Simulation summary

MnCu3Te4 (P-43m) was studied in DFT-r2SCAN (remark: doubtful; without LO-TO splitting), where its highest optical phonon frequency at Γ equals 215 cm-1. Fe3IrN (Pm-3m, cubic) was studied in PET-OMat-S (machine-learned potential) (remark: without LO-TO splitting), where its highest optical phonon frequency at Γ equals 521 cm-1. Within MACE-MPA-0 (machine-learned potential), Mn5Ga2C3 (R-3m, rhombohedral) (remark: without LO-TO splitting) is found to have a highest optical phonon frequency at Γ of 530 cm-1. Within PET-OMat-S (machine-learned potential), BaInP (P63/mmc, hexagonal) (remark: without LO-TO splitting) is found to have a highest optical phonon frequency at Γ of 210 cm-1. Within DFT-r2SCAN, a sheet of GeSeTe (-1% biaxial strain in its plane) (remark: without LO-TO splitting) is found to have a highest optical phonon frequency at Γ of 248 cm-1. BeHg3Se2Te2 (Pmm2, orthorhombic) was studied in PET-MAD-S 1.6 (machine-learned potential) (remark: without LO-TO splitting), where its highest optical phonon frequency at Γ equals 429 cm-1. Ba2LuBiAu2Te6 (C2/m, monoclinic) was studied in PET-OMat-S (machine-learned potential) (remark: without LO-TO splitting), where its highest optical phonon frequency at Γ equals 139 cm-1. W3Nb3Pt2 (Pmm2) was studied in DFT-HSE06 (remark: without LO-TO splitting), where its highest optical phonon frequency at Γ equals 324 cm-1. HgPbZn2Te4 (C2/m, monoclinic) was studied in PET-OMAD-S (machine-learned potential) (remark: without LO-TO splitting), where its highest optical phonon frequency at Γ equals 129 cm-1. LaRhSiP (P4/nmm) was studied in DFT-HSE06 (remark: without LO-TO splitting), where its highest optical phonon frequency at Γ equals 506 cm-1. Within MACE-MPA-0 (machine-learned potential), Al3HfRh8 (P3m1, trigonal) (remark: without LO-TO splitting) is found to have a highest optical phonon frequency at Γ of 344 cm-1. Sc2TiBiO6 (R3, rhombohedral) was studied in MACE-MPA-0 (machine-learned potential) (remark: without LO-TO splitting), where its highest optical phonon frequency at Γ equals 563 cm-1. Within MACE-MPA-0 (machine-learned potential), MnPd2Co3 (C2/m, monoclinic) (remark: without LO-TO splitting) is found to have a highest optical phonon frequency at Γ of 216 cm-1. MgMo5S8 (F-43m, cubic) was studied in DFT-PBEsol (remark: without LO-TO splitting), where its highest optical phonon frequency at Γ equals 558 cm-1. Sn4Pb2STe5 (P3m1, trigonal) was studied in MACE-MPA-0 (machine-learned potential) (remark: without LO-TO splitting), where its highest optical phonon frequency at Γ equals 181 cm-1. SrRuO3 (P63/mmc, hexagonal) was studied in SevenNet-l3i5 (machine-learned potential) (remark: without LO-TO splitting), where its highest optical phonon frequency at Γ equals 652 cm-1. RaSr2Pb6As6 (P-31m, trigonal) was studied in DFT-PBEsol (remark: without LO-TO splitting), where its highest optical phonon frequency at Γ equals 151 cm-1. Within SevenNet-l3i5 (machine-learned potential), CaRhO (P42/mmc, tetragonal) (remark: without LO-TO splitting) is found to have a highest optical phonon frequency at Γ of 742 cm-1. Within DFT-PBEsol, Ba7Al3O2 (Cmmm, orthorhombic) (remark: without LO-TO splitting) is found to have a highest optical phonon frequency at Γ of 260 cm-1. MgSn3N (Pm-3m, cubic) was studied in PET-OMat-S (machine-learned potential) (remark: without LO-TO splitting), where its highest optical phonon frequency at Γ equals 126 cm-1. Within DFT-PBEsol, TaNbSi2P2 (Pm, monoclinic) (remark: without LO-TO splitting) is found to have a highest optical phonon frequency at Γ of 405 cm-1. Within MACE-MPA-0 (machine-learned potential), NaLaHf2O6 (P4/mmm) (remark: without LO-TO splitting) is found to have a highest optical phonon frequency at Γ of 789 cm-1. AgScTeS (I212121, orthorhombic) was studied in DFT-PBEsol (remark: without LO-TO splitting), where its highest optical phonon frequency at Γ equals 336 cm-1. Within DFT-r2SCAN, RuIr2Si2 (P-3m1, trigonal) (remark: without LO-TO splitting) is found to have a highest optical phonon frequency at Γ of 381 cm-1.